Ag2TeCl6 [R-3] (-1% biaxial strain in the (11-20) plane) was studied in r2SCAN+D3(BJ) (remark: doubtful), where its longest distance from Cl to its first shell of neighbours equals 2.949 Å.
cubic Mo-Fe-Au compound MoFe₄Au [#216] ((001) biaxial strain, ε = +1%) was studied in PBEsol+DMFT, where its largest lasting moment of a d shell in the paramagnet equals 1.185 μB, its largest instantaneous moment of a d shell equals 2.088 μB and its mass enhancement of the quasiparticles equals 2.795.
Within rVV10, monoclinic C₈H₄I₂O₂ [#15] is found to have a shear modulus (Hill average) of 4.86 GPa, a Young's modulus (Hill average) of 13.15 GPa and a Poisson's ratio (Hill average) of 0.352.
Within hybrid DFT (HSE06), trigonal HfZr₂SiC₄ [#156] (pressure: 2.5 GPa) is found to have a calculated band gap of 1.38 eV.
Within DFT (PBEsol), orthorhombic USSe [#62] (+1.5% uniaxial strain parallel to [100]) is found to have a lattice constant a of 7.280 Å, a lattice constant b of 3.976 Å, a lattice constant c of 8.505 Å, a density of 9.418 g/cm³, a mean distance to the nearest neighbour of 2.783 Å and a shortest distance from Se to its first shell of neighbours of 2.985 Å.
Within DFT (r2SCAN), cubic Li-Mg-Pt-Pb compound LiMgPtPb [#216] is found to have a formation energy of -0.54 eV/atom.
monoclinic ScSb₃S₂Se₂Te₂ [#8] was studied in rev-vdW-DF2, where its volume equals 27.8 Å³/atom.
TaSn3S6Se2 [Pm] was studied in rev-vdW-DF2, where its density equals 5.213 g/cm³, its mean distance to the nearest neighbour equals 2.552 Å, its lattice constant a equals 6.520 Å, its lattice constant b equals 3.671 Å, its lattice constant c equals 11.81 Å and its β of the conventional cell equals 90.28 °.
cubic Hg-Sn-Bi compound HgSnBi₂ [#221] was studied in DFT-LDA (remark: doubtful: it includes the strain energy of another functional's geometry), where its formation energy equals 0.11 eV/atom.
Within DFT (r2SCAN), triclinic C₃H₆N₈ [#2] (pressure: 1.5 GPa) (remark: doubtful) is found to have a hole mass (harmonic mean over directions) of 3.116 m_e.
Within TM, C4H12AuN2O6 [C2/c] (on the lattice of C4H12CuN2O6) is found to have a density of states within about 0.4 eV of the Fermi level of 0.111 states/eV per atom.
Within B3PW91, HgBH5 [C2/c] is found to have a calculated band gap of 1.87 eV.
tetragonal Ti₂MnRh₂AuGa₂ [#115] (keeping the Ti₂MnRh₂CuGa₂ lattice) was studied in DFT (r2SCAN), where its bulk modulus equals 250 GPa.
orthorhombic hafnium triselenide [#63] ((010) biaxial strain, ε = -1%) was studied in rev-vdW-DF2, where its volume equals 23.3 Å³/atom.
orthorhombic SrCaZnP₂ (strontium calcium zinc phosphide) [#36] was studied in vdW-DF, where its hole mass (harmonic mean over directions) equals 0.359 m_e.
orthorhombic dimolybdenum carbide [#62] was studied in SevenNet-l3i5 (machine-learned potential), where its formation energy equals -0.19 eV/atom. In experiments on Mo2C (phase not stated), the formation enthalpy is -11 kcal/mol (298 K, combustion calorimetry).
Within hybrid DFT (HSE06), trigonal PbMoF₆ (lead molybdenum fluoride) [#149] (uniaxial ε_[0001] = +3%, ε_⊥ = 0) is found to have a magnetic moment of 0.25 μB/atom.
Within hybrid DFT (HSE06), orthorhombic Sr-Ni-Al compound SrNiAl₂ [#63] is found to have a volume of 20.8 Å³/atom.
tetragonal Fe-Co-Pt compound FeCoPt₂ [#123] (keeping the MoCoPt₂ lattice) was studied in DFT (r2SCAN), where its magnetic moment equals 1.47 μB/atom.
Within DFT (PBEsol), chalcopyrite magnesium silicon phosphide (uniaxial ε_[100] = +1%, ε_⊥ = 0) is found to have an electron effective mass of 0.35 m_e.
monoclinic Ga₂F₃ (gallium fluoride) [#12] (pressure: 4 GPa) was studied in MS-PBEl (remark: doubtful), where its hole mass (harmonic mean over directions) equals 1.942 m_e.
Within DFT (r2SCAN), monoclinic Pd₅P (palladium phosphide) [#12] is found to have a volume of 14.8 Å³/atom.
hexagonal Co-Pd compound CoPd₅ [#187] ((0001) biaxial strain, ε = +1.6%) was studied in DFT-LDA (remark: doubtful), where its magnetocrystalline anisotropy (positive for an easy axis) equals 0.056 meV/atom and its magnetocrystalline anisotropy per volume (positive for an easy axis) equals 0.629 MJ/m³.
TaPt2S2Se4 [P3m1] (-1% uniaxial strain along [11-20]) was studied in HSE06+D3(BJ), where its calculated band gap equals 0.00 eV.